When Na3AuTe2 (R-3c) is calculated with r²SCAN+rVV10, the mean net atomic charge of Na from Bader analysis is 0.84 e, the mean net atomic charge of Au from Bader analysis is -0.54 e and the mean net atomic charge of Te from Bader analysis is -0.99 e.

When Mg3PtAg (Cmcm) is calculated with r2SCAN, the mean net atomic charge of Mg from Bader analysis is 1.50 e, the mean net atomic charge of Pt from Bader analysis is -2.95 e and the mean net atomic charge of Ag from Bader analysis is -1.54 e.

When Sc3Ag2In3 (P-62m) is calculated with r2SCAN, the mean net atomic charge of Sc from Bader analysis is 1.51 e, the mean net atomic charge of Ag from Bader analysis is -1.34 e and the mean net atomic charge of In from Bader analysis is -0.62 e.

When Sr2PdZn7 (P-4m2) is calculated with r2SCAN, the mean net atomic charge of Sr from Bader analysis is 1.38 e, the mean net atomic charge of Pd from Bader analysis is -0.82 e and the mean net atomic charge of Zn from Bader analysis is -0.28 e.

When ordered MgHf0.5Zr0.5 (P4mm) is calculated with r2SCAN, the mean net atomic charge of Mg from Bader analysis is 0.48 e, the mean net atomic charge of Hf from Bader analysis is -0.97 e and the mean net atomic charge of Zr from Bader analysis is 0.00 e.

When Y2Au5F21 (P2/c) is calculated with r2SCAN, the mean net atomic charge of Y from Bader analysis is 2.46 e, the mean net atomic charge of Au from Bader analysis is 1.59 e and the mean net atomic charge of F from Bader analysis is -0.61 e.

When Rb3OsO5 (Cmcm) is calculated with r2SCAN, the mean net atomic charge of Rb from Bader analysis is 0.87 e, the mean net atomic charge of Os from Bader analysis is 2.62 e and the mean net atomic charge of O from Bader analysis is -1.05 e.

We ran r2SCAN on TaW7 (P4/mmm) and found that its mean net atomic charge of Ta from Bader analysis is 0.81 e and its mean net atomic charge of W from Bader analysis is -0.12 e.

We ran r2SCAN on Y3Cu3Ga8 (Immm) and found that its mean net atomic charge of Y from Bader analysis is 1.60 e, its mean net atomic charge of Cu from Bader analysis is -0.34 e and its mean net atomic charge of Ga from Bader analysis is -0.47 e.

We ran r2SCAN on Ti6Si2S (P-62m) and found that its mean net atomic charge of Ti from Bader analysis is 1.00 e, its mean net atomic charge of Si from Bader analysis is -2.01 e and its mean net atomic charge of S from Bader analysis is -1.97 e.

When Sr2PtScO6 (C2/m) is calculated with r2SCAN, the mean net atomic charge of Sr from Bader analysis is 1.63 e, the mean net atomic charge of Pt from Bader analysis is 1.84 e, the mean net atomic charge of Sc from Bader analysis is 2.07 e and the mean net atomic charge of O from Bader analysis is -1.20 e.

We ran r2SCAN on Co4Ga3Ge (P4/mmm) and found that its mean net atomic charge of Co from Bader analysis is -0.27 e, its mean net atomic charge of Ga from Bader analysis is 0.33 e and its mean net atomic charge of Ge from Bader analysis is 0.11 e.

When Gd2Cu2Cd (P4/mbm) is calculated with r2SCAN, the mean net atomic charge of Gd from Bader analysis is 1.41 e, the mean net atomic charge of Cu from Bader analysis is -1.06 e and the mean net atomic charge of Cd from Bader analysis is -0.70 e.

We ran r2SCAN on Hf5IrZn4 (P4/mmm) and found that its mean net atomic charge of Hf from Bader analysis is 1.24 e, its mean net atomic charge of Ir from Bader analysis is -2.02 e and its mean net atomic charge of Zn from Bader analysis is -1.04 e.

When CaSnO3 (R-3c) is calculated with r2SCAN, the mean net atomic charge of Ca from Bader analysis is 1.61 e, the mean net atomic charge of Sn from Bader analysis is 2.59 e and the mean net atomic charge of O from Bader analysis is -1.40 e.

When Pd3Cu4Au (P4/mmm) is calculated with r2SCAN, the mean net atomic charge of Pd from Bader analysis is -0.26 e, the mean net atomic charge of Cu from Bader analysis is 0.28 e and the mean net atomic charge of Au from Bader analysis is -0.34 e.

We ran r²SCAN+rVV10 on Na2PbPaCl8 (P2/m) and found that its mean net atomic charge of Na from Bader analysis is 0.89 e, its mean net atomic charge of Pb from Bader analysis is 1.36 e, its mean net atomic charge of Pa from Bader analysis is 2.51 e and its mean net atomic charge of Cl from Bader analysis is -0.70 e.

When LiInCl2 (Ima2) is calculated with r²SCAN+rVV10, the mean net atomic charge of Li from Bader analysis is 0.90 e, the mean net atomic charge of In from Bader analysis is 0.74 e and the mean net atomic charge of Cl from Bader analysis is -0.82 e.

We ran r2SCAN on LaGeSbO6 (P312) and found that its mean net atomic charge of La from Bader analysis is 2.32 e, its mean net atomic charge of Ge from Bader analysis is 2.53 e, its mean net atomic charge of Sb from Bader analysis is 3.06 e and its mean net atomic charge of O from Bader analysis is -1.32 e.

We ran r²SCAN+rVV10 on SrAg2SnSe2S2 (C2) and found that its mean net atomic charge of Ag from Bader analysis is 0.33 e, its mean net atomic charge of Sr from Bader analysis is 1.59 e, its mean net atomic charge of Sn from Bader analysis is 1.43 e, its mean net atomic charge of Se from Bader analysis is -0.85 e and its mean net atomic charge of S from Bader analysis is -0.99 e.

We ran r2SCAN on MgWPd6 (P4/mmm) and found that its mean net atomic charge of Mg from Bader analysis is 1.60 e, its mean net atomic charge of W from Bader analysis is 1.17 e and its mean net atomic charge of Pd from Bader analysis is -0.46 e.

We ran r²SCAN+U on InV3O8 (P1) and found that its mean net atomic charge of In from Bader analysis is 2.04 e, its mean net atomic charge of V from Bader analysis is 2.25 e and its mean net atomic charge of O from Bader analysis is -1.10 e.

We ran r2SCAN on K2TlAsF6 (P1) and found that its mean net atomic charge of K from Bader analysis is 0.90 e, its mean net atomic charge of Tl from Bader analysis is 0.82 e, its mean net atomic charge of As from Bader analysis is 2.03 e and its mean net atomic charge of F from Bader analysis is -0.77 e.

We ran r2SCAN on MnNiAs (Pnma) and found that its mean net atomic charge of Mn from Bader analysis is 0.92 e, its mean net atomic charge of Ni from Bader analysis is -0.09 e and its mean net atomic charge of As from Bader analysis is -0.83 e.

We ran r²SCAN+U on RbRa2Fe2F9 (P1) and found that its mean net atomic charge of Rb from Bader analysis is 0.90 e, its mean net atomic charge of Ra from Bader analysis is 1.76 e, its mean net atomic charge of Fe from Bader analysis is 1.57 e and its mean net atomic charge of F from Bader analysis is -0.84 e.

We ran r²SCAN+rVV10 on BaCa2As2 (P-3m1) and found that its mean net atomic charge of Ba from Bader analysis is 1.35 e, its mean net atomic charge of Ca from Bader analysis is 1.39 e and its mean net atomic charge of As from Bader analysis is -2.06 e.

We ran r2SCAN on YNi (Cmcm) and found that its mean net atomic charge of Y from Bader analysis is 1.50 e and its mean net atomic charge of Ni from Bader analysis is -1.50 e.

When La3Co2 (R-3c) is calculated with r2SCAN, the mean net atomic charge of La from Bader analysis is 0.89 e and the mean net atomic charge of Co from Bader analysis is -1.34 e.

When Hf6RhTe2 (P-62m) is calculated with r2SCAN, the mean net atomic charge of Hf from Bader analysis is 0.97 e, the mean net atomic charge of Rh from Bader analysis is -2.39 e and the mean net atomic charge of Te from Bader analysis is -1.72 e.

We ran r²SCAN+rVV10 on RhPdBi6 (C2/m) and found that its mean net atomic charge of Rh from Bader analysis is -0.58 e, its mean net atomic charge of Pd from Bader analysis is -0.52 e and its mean net atomic charge of Bi from Bader analysis is 0.18 e.

We ran r²SCAN+U+rVV10 on MnC6O6N2H6S2F6 (P-1) and found that its mean net atomic charge of Mn from Bader analysis is 1.65 e, its mean net atomic charge of C from Bader analysis is 0.98 e, its mean net atomic charge of O from Bader analysis is -1.40 e, its mean net atomic charge of N from Bader analysis is -1.42 e, its mean net atomic charge of H from Bader analysis is 0.12 e and its mean net atomic charge of S from Bader analysis is 3.48 e.

When BaCaTe2 (R-3m) is calculated with r²SCAN+rVV10, the mean net atomic charge of Ba from Bader analysis is 1.39 e, the mean net atomic charge of Ca from Bader analysis is 1.49 e and the mean net atomic charge of Te from Bader analysis is -1.44 e.